zinc hexafluorotitanate (ZnTiF6) (R-3, No. 148) by PBEsol => calculated energy gap 4.37 eV
In2Se5(100) surface (I4/m, No. 87), d_slab = 3.6 Å by BLYP+D3 => calculated energy gap 0.00 eV